Calculated properties

Crystal & Symmetry & System & Theory & Remark & Result \\
\hline
yttrium monoaluminate (YAlO₃) & Pmc2₁, #26 & - & DFT-HSE06 & - & calculated smallest direct gap 6.108 eV \\
BaBe₂N₂ & I4/mcm, #140 & - & PBEsol+D3 & - & calculated smallest direct gap 1.183 eV \\
SrMnSi & - & (100) film, about 10 Å thick (on the ordered crystal's own axes), with Ca for the outermost Sr & DFT-PBEsol & - & density of states within about 0.2 eV of the Fermi level 0.682 states/eV per atom; spin polarisation near the Fermi level -15.96 %; largest spin moment on one atom 2.372 μB \\
CaLaYAg(110) & P4mm, #99 & 10.2 Å thick & GAM & - & calculated band gap 0.00 eV \\
Mg2ZnV2O8 & C2/m & - & r²SCAN+D3(BJ)-ATM & - & static dielectric constant 9.9 \\
Cu₃Sn(111) & Pm-3m, #221 & 6.6 Å thick & r²SCAN+SOC & doubtful & work function 4.59 eV \\
Pt₅AgZn₆ & Cmmm, #65 & - & DFT-PBEsol & - & density of states within about 0.4 eV of the Fermi level 0.220 states/eV per atom \\
Ca₃LaGe₂(110) & Pmc2₁, #26 & 12.7 Å thick & vdW-DF2 & - & work function 2.82 eV \\
NbWMo₂(100) & Immm, #71 & 9.5 Å thick & optB88-vdW & - & density of states within about 0.2 eV of the Fermi level 0.998 states/eV per atom \\
WPt14Pd & P4/mmm & Ni substituting for Pt (site 1 of 5), 1 in 28 & DFT-r2SCAN & doubtful & density of states within about 0.4 eV of the Fermi level 1.108 states/eV per atom; net spin moment of the cell 1.921 μB; largest spin moment on one atom 1.171 μB \\
In₆AlSb₇ & Imm2, #44 & neutral Sb vacancy defect (site 1 of 4), 28-atom cell, chemical potentials of the pure elements & PET-OMAD-S (machine-learned potential) & - & formation energy 2.08 eV \\
In₂Al₂BAs₅ & R3m, #160 & Ge substitutional on In (site 2 of 2), 1/8 substitution & MACE-MPA-0 (machine-learned potential) & - & substitution energy 0.46 eV \\
Zr2Sn & I4/mcm & neutral Zr vacancy, 24-atom cell & r²SCAN+SOC & - & density of states within about 0.4 eV of the Fermi level 0.622 states/eV per atom \\
Ta₂VO₆ & C2/m, #12 & - & DFT-HSE06 & - & calculated widest gap near the Fermi level 2.554 eV; calculated gap between filled and empty levels 2.554 eV; largest spin moment on one atom 2.442 μB \\
Sc₂Pd₂Sn & P4/mbm, #127 & - & SCAN+rVV10 & - & density of states within about 0.4 eV of the Fermi level 0.471 states/eV per atom \\
Co₂Pd(10-10) & P-62m, #189 & 15.5 Å thick & DFT-r2SCAN & - & work function 4.44 eV \\
Y3Ru2Au & P4/mmm & (110) surface, 7.2 Å film & DFT-r2SCAN & - & mean distance to the nearest neighbour 2.891 Å; distance between the film's outermost nuclei 4.951 Å; shortest distance between two atoms 2.774 Å \\
RbBa₂TaO₅(100) & Immm, #71 & 6.1 Å thick & DFT-r2SCAN & - & ionization energy 3.54 eV \\
Ag₂InGaSe₂Te₂ & C2, #5 & - & Hartree-Fock & - & calculated widest gap near the Fermi level 7.199 eV; calculated gap between filled and empty levels 7.199 eV \\
Fe3Co2Pd & P4/mmm & - & PET-OMat-S (machine-learned potential) & - & shear modulus (Hill average) 68.65 GPa; Young's modulus (Hill average) 181.9 GPa; elastic constant C11 231.9 GPa; elastic constant C12 126.8 GPa; elastic constant C13 152.3 GPa; elastic constant C33 239.0 GPa \\
Nd₂Bi₃SbO₈I₂ & I4mm, #107 & - & SevenNet-0 (machine-learned potential) & - & volume 19.4 Å³/atom \\
germanium(IV) nitride (Ge₃N₄) & - & film with its surfaces parallel to the (0001) planes, ~8 Å thick, outermost N replaced by As & HSEsol & - & calculated band gap 2.00 eV \\
CoAu₅InSn & Pm, #6 & - & DFT-HSE06 & - & net magnetic moment 0.25 μB/atom \\
Cu₂HfS₃ & P2₁/m, #11 & - & SevenNet-l3i5 (machine-learned potential) & without LO-TO splitting & highest zone-center phonon frequency 373 cm-1 \\